First-principles data

Within DFT (PBEsol), cleavage fracture on a (0001) plane decorated with Ru_Co substitutional defects in cobalt (Co) in #194 (Ru coverage 4.78 atoms nm⁻² or 1 per 4 primitive 1×1 cells, no net cell charge, cleavage through a 1.98 Å interlayer gap) (remark: this method missed its lab check) is found to have a change in relaxed cleavage energy per ruthenium atom (energy of segregation from the crystal to the cleaved surface, negative means embrittlement) of -0.03 eV and a relative change in relaxed W_sep vs. the pure crystal of -0.5 %.

a free-standing (111) slab of polar orthorhombic (Pca21) ZrO2 with 5 cation layers (c is the polar axis, O adatoms bound as peroxide, 4 per 46 Å² on each surface) was studied in r²SCAN on r²SCAN+rVV10 geometries (remark: not checked against measurements), where its polymorph energy of the bulk from which the slab was cut, measured from the monoclinic (P21/c) bulk equals 50.0 meV per cation and its ΔE_vac (P+ surface minus P− surface) equals -1.22 eV.

Ni2ZrAl in Fm-3m was studied in r2SCAN meta-GGA (remark: not checked against measurements; the lattice has imaginary phonons at 295 K in one or more functionals), where its S_F,open/S_F,total equals 75 %, its closed electron pocket share of the Fermi surface area equals 13 % and its S_h,closed/S_FS (area ratio, closed hole pockets to total Fermi surface) equals 11 %.

HfCp2Cl2 adsorbed on Si(100)-(2×1), with one Cl on each dimer atom (molecularly adsorbed at 0.85 per nm²) was studied in r²SCAN+rVV10, where its Bader charge on the adsorbate (net, positive for electron loss) equals 0.01 e and its adsorbate-induced shift of the vacuum level equals 0.18 eV.

Ag_4/m-HfO2(-111) (clean surface) (lowest total energy among the structures sampled, no cluster-surface reaction) was studied in HSE06+D3(BJ)//r²SCAN+rVV10 (remark: the same calculation in r2SCAN+rVV10 missed its lab check), where its E_b/n relative to isolated adatoms (positive = attractive) equals 1.00 eV, its mean adsorption energy per atom relative to free atoms (positive = exothermic) equals 1.81 eV and its fragmentation energy into adsorbed clusters of 2 and 2 atoms equals 0.53 eV.

Within LAK on r²SCAN geometries, an O atom (neighbours Zn at 1.95 Å (which has 4 O), Zn at 1.96 Å (4 O), Zn at 2.06 Å (5 O), In at 2.08 Å (3 O); 4.86 Å from the defect) at an O vacancy holding one H (charge 0; as H on metal; the missing O was bonded to 3 Zn; nearest metals Zn at 1.6 Å, Zn at 1.7 Å, Zn at 2.8 Å, Zn at 3.1 Å and In at 3.2 Å) in amorphous oxide of In and Zn in the atomic ratio 1:2 (remark: a learned potential made the glass; this form is never the stable one in HSE06) is found to have a s-projected atomic spin population (PAW sphere) of 0.004 electrons and an α minus β p-electron population in the atom's PAW sphere of 0.070 electrons.

the Si-site vacancy at the Pd/Si-terminated surface of the Fe2P-type Pd2Si(11-21) slab (lowest-energy surface reconstruction found within the (1×1) cell) was studied in r2SCAN meta-GGA (remark: not checked against measurements; may depend on the cell's size; the crystal distorts easily, so it may depend on the cell), where its E_f^eff at 300 °C (relative to stoichiometric bulk) equals 0.88 eV.

Within r²SCAN+rVV10 on rescaled r²SCAN geometries, Cl_i diffusion in tungsten (W) in #229 (remark: not checked against measurements) is found to have a classical energy barrier to three-dimensional migration (no ZPE) of 0.18 eV and a ZPE-corrected 3D migration barrier (ZPE from r2SCAN) of 0.16 eV.

The antimony-hydrogen pair (Sb_Ge–H_i) in germanium (Ge) (C_3v configuration in the 0 charge state, lattice constants fixed at measured values) was studied in r2SCAN meta-GGA (remark: the cell may be too small), where its bond length r(H–Ge) at the defect centre (64-site cell, one-point Brillouin-zone sampling) equals 1.595 Å and its net integrated spin magnetization equals 0 Bohr magnetons.

an additional C atom in a-Ta2N (in one cell, at the most stable site, with nearby atoms Ta 2.24, Ta 2.28, Ta 2.31, Ta 2.37, Ta 2.40, Ta 2.41, Ta 2.54 Å away) was studied in r2SCAN meta-GGA (remark: a learned potential made the glass), where its C Bader charge equals -1.80 e, its est. partial vol. of C equals 0.8 Å3 and its largest displacement of any host atom (here Ta) equals 0.17 Å.

An In atom (bonded to 6 O; 3.92 Å from the defect) at an O vacancy holding one H (charge -1; as H on metal; the missing O was bonded to 1 In and 3 Zn; nearest metals Zn at 1.6 Å, Zn at 1.8 Å, In at 2.0 Å, Zn at 2.1 Å and Zn at 3.5 Å) in a-InGaZnO (In:Ga:Zn = 1:1:4) was studied in HSE06 on r²SCAN geometries (remark: such values missed their lab check, which had only other elements; a learned potential made the glass; it may ionize in a larger cell; metals trap two of the electrons, and in HSE06 such forms are almost never as stable as charge +1), where its ¹¹⁵In C_Q equals 96 MHz.

Within transition-state theory with Eckart tunneling on ωB97M-V//ωB97X-D3(BJ), the gas-phase reaction MoF6 + SiH3NHSiH3 → Mo(N(SiH3)2)F5 + HF (second reactant: a molecular model of an imide bridge; surface modeled: silicon nitride) (remark: not checked against measurements) is found to have a log10 of the high-pressure-limit rate constant (cm³ molecule⁻¹ s⁻¹) at 100 °C of -27.7, a log10 of the high-pressure-limit rate constant (cm³ molecule⁻¹ s⁻¹) at 200 °C of -25.2, a log10 of the high-pressure-limit rate constant (cm³ molecule⁻¹ s⁻¹) at 300 °C of -23.4 and a log10 of the high-pressure-limit rate constant (cm³ molecule⁻¹ s⁻¹) at 400 °C of -22.2.

a slab model of the tetragonal Hf0.5Zr0.5O2 (001) surface (P42/nmc, free-standing, 6 cation layers) (Miller indices referred to a 3.6 × 3.6 × 5.2 Å cell, alternating Hf and Zr planes, 3 H2O adsorbed per 26 Å² cell on each surface) was studied in r²SCAN+rVV10 (remark: not checked against measurements; the film left that phase as it relaxed, and what it became depends on the search), where its mean net charge (Bader) on surface H2O with no bonded cation neighbours equals -0.02 e.

SiH4 on clean 4H-SiC(11-20) (coverage 0.93 per nm², reacted: split into SiH3 (on C) and H (on Si), 1 Si-H bond opened) was studied in RPBE-D3//r²SCAN+rVV10 (remark: the same calculation in r2SCAN+rVV10 missed its lab check; other products may be lower), where its adsorption energy of the reacted state relative to the gas-phase molecule (negative if exothermic) equals -2.65 eV.

Within a collision-limit estimate on PBE0-D3(BJ), the gas-phase reaction [AlCl2(OMe)]2 → 2 AlCl2(OMe) (remark: not checked against measurements) is found to have a log10 of an upper bound on the high-pressure rate constant in s⁻¹ at 200 °C of -11.0, a log10 of an upper bound on the high-pressure rate constant in s⁻¹ at 300 °C of -5.5 and a log10 of an upper bound on the high-pressure rate constant in s⁻¹ at 400 °C of -1.6.

Within r2SCAN meta-GGA, the aluminum-oxygen pair (Al_Si–O_i) in β-silicon nitride (lowest formation energy configuration for each q) (remark: the supercell may bias an open shell's anisotropy; not checked against measurements) is found to have a dE_f/dε for biaxial strain in the (001) plane, tension positive, q = 0 of -146 meV/%, a strain sensitivity of the defect formation energy under [100] uniaxial tensile stress, signed minimum over orientations (q = 0) of -51 meV/% and a highest slope of formation energy vs. tensile strain among defect orientations, uniaxial stress along [100], charge 0 of -38 meV/%.

Within HSE06 ΔSCF on r²SCAN geometries, an O atom (neighbours Zn at 2.03 Å (which has 3 O), In at 2.11 Å (4 O), In at 2.19 Å (6 O), In at 2.25 Å (6 O); 2.56 Å from the defect) at interstitial H (charge -1; as H on metal; nearest metals Zn at 1.7 Å, In at 2.0 Å, Zn at 2.5 Å, Ga at 3.1 Å and Zn at 3.1 Å) in a-InGaZnO (In:Ga:Zn = 1:1:2) (remark: not checked against measurements; a learned potential made the glass; usually not the lowest form at this charge; without the cell's charged background, about 0.2 eV higher per unit of positive charge) is found to have a ΔE_B(O 1s) with respect to the pristine-film O average of -0.34 eV.

the first intermediate in the aqueous cleavage of the Si-Ge bond of Si(OSiH3)3-GeH3 (a cluster model of SiGe under its native oxide) by HF (3 further explicit waters, etchant at 1 mol/L, associative path; at this point: adduct) was studied in B3LYP-D4/C-PCM, where its silicon–germanium separation along the bond to the leaving group equals 2.393 Å, its new-bond length d(Si–F) equals 1.764 Å and its angle between the newly bound group and the leaving group at the reaction center equals 87 degrees.

the TaI3⁺ + I + 2e⁻ channel in electron ionization of gaseous TaI4 was studied in CCSD(T)//ωB97X-D3(BJ) (remark: not checked against measurements; includes a large, rough spin-orbit shift), where its thermochemical threshold E_th(0 K) equals 9.96 eV.

LaScO3 (perovskite) (orthorhombic Pnma film, (110) epitaxy, isotropic in-plane strain +2%, pseudocubic axes b ≥ a) was studied in DFT-LDA (remark: the same calculation in PBEsol on the r2SCAN+rVV10 structure missed its lab check), where its high-frequency dielectric constant along a equals 5.13, its high-frequency dielectric constant along b equals 5.13 and its optical permittivity ε_∞ along c equals 4.98.

the gas-phase dissociative ionization e⁻ + SiH3(tBu) → SiH3⁺ + tBu + 2 e⁻ was studied in PBE0-D3(BJ)//ωB97X-D3(BJ) (remark: not checked against measurements), where its thermochemical threshold E_th(0 K) equals 11.34 eV.

Within PW6B95-D3(BJ)//ωB97X-D3(BJ), the gas-phase abstraction Ru(EtCp)2 + H → Ru(cyclo[C(CH2CH2)CHCHCHCH])(EtCp) + H2 (remark: the same calculation in ωB97M-V missed its lab check on transition metals' reaction enthalpies) is found to have an enthalpy of reaction at 298 K of -13.6 kJ/mol.

Within ωB97X-D3(BJ), the gas-phase oxygen transfer Co(CO)2(NO) + N2O → CoO(CO)2(NO) + N2 (remark: spin-contaminated) is found to have a net charge on the Co atom in reactant 1 by Hirshfeld partitioning of 0.10 e.

CHCHCHCHCH adsorbed on Ru(0001) was studied in r²SCAN+rVV10//rev-vdW-DF2 (remark: the same calculation in rev-vdW-DF2 missed its lab check), where its E_f (vs. CH4(g), H2(g)) equals 3.78 eV.

Within transition-state theory on r²SCAN-D4//PBE0-D3(BJ), the gas-phase reaction PH2F → PH + HF (remark: not checked against measurements; the program warned about an electronic state; the products need a change of spin) is found to have a log10 k∞ (s⁻¹) at 200 °C of -19.5, a log10 k∞ (s⁻¹) at 300 °C of -13.6 and a log10 k∞ (s⁻¹) at 400 °C of -9.5.

N-for-O substitution at the (010)-plane 180° ferroelectric domain wall in o-phase (Pca2_1) HfO2 (locally Pbca, tetragonal mode reversed, no shift of the polar layers, q = -1, 3-coordinate O site, defect at (0.25, 0.75, 0.25) in the nonpolar parent cell, 53 Å² of wall per defect) was studied in LDA on r²SCAN+rVV10 geometries (remark: not checked against measurements; uncorrected for its images' field, which can attract the wall), where its defect-to-DW binding energy (positive means attraction) equals 0.043 eV and its magnitude of ΔE between the domains on either side of the wall equals 0.000 eV.

the transition structure for formation of Ga(C2H5)2Cl and SiH2ClCH2CH3 via gas-phase ligand exchange of Ga(C2H5)3 with SiH2Cl2 (via the spin-singlet route) was studied in ωB97X-D3(BJ), where its magnitude of the imaginary wavenumber equals 131 cm-1, its r_Ga–Si (extra reactant–reactant bond) equals 2.81 Å, its Mayer bond order of the additional Ga–Si bond between the two reactants equals 0.12 and its q_Hirshfeld (first reactant fragment) equals 0.18 e.

the reaction Al(N(CH3)2)F* → AlF* + N(CH3)2* on Al-terminated RuAl(100) was studied in RPBE//rev-vdW-DF2 (remark: this method puts whole depositions too far uphill), where its ΔE_rxn (species adsorbed separately) equals 0.60 eV.

Within r2SCAN meta-GGA, ZrO2:(Nb,N) in the polar Pca2₁ phase, 12.5% cation-site Nb and 6.25% anion-site N (zero stress, one Zr28Nb4O60N4 special quasirandom structure (SQS)) (remark: not checked against measurements) is found to have an a-axis length of 5.277 Å, a b lattice parameter of 5.049 Å and a cell length c of 5.088 Å.

Within r²SCAN+rVV10 on rescaled rev-vdW-DF2 geometries, one Zn atom filling a single Nb vacancy 1.2 Å beneath the Si-terminated (10-12) facet of NbSi2 (remark: the same calculation in rev-vdW-DF2 missed its lab check on pure metals) is found to have a substitutional formation energy E_form (Zn supplied by solid zinc, Nb removed to solid niobium) of 2.09 eV and an impurity segregation energy, E(this site) − E(same site type 4.1 Å deep) of -1.83 eV.

the dissociative (e,2e) ionization of gas-phase N(OH) to OH⁺ and neutral N was studied in r²SCAN-D4//ωB97X-D3(BJ) (remark: not checked against measurements), where its thermochemical threshold E_th(0 K) equals 16.18 eV.

the reaction SiIN(C(CH3)(NCH(CH3)2))(CH(CH3)2)* → iPr-amd* + SiI* on Ni/Si-terminated NiSi(111) (iPr-amd: N,N'-diisopropylacetamidinate) was studied in RPBE//rev-vdW-DF2 (remark: not checked against measurements; the surface itself rearranges), where its ΔE_rxn (species adsorbed separately) equals -1.21 eV.